First-principles data

| formula | functional | remark | 0 K thermochemical threshold energy [eV] |
|---|---|---|---|
| gas-phase dissociative ionization e⁻ + SiH2(tBu) → SiH(tBu)⁺ + H + 2 e⁻ | r2SCAN-D4//ωB97X-D3(BJ) | not checked against measurements | 10.59 |
| gas-phase dissociative attachment (e + P(NH2)3 → NH2 + P(NH2)2⁻) | B2GP-PLYP-D3(BJ)//ωB97X-D3(BJ) | not checked against measurements | 3.19 |